Simulation summary

At the r²SCAN level, the Sr-Mo-Ir compound SrMoIr in P4/nmm, No. 129 shows a mean atomic volume of 24.2 Å³ per atom.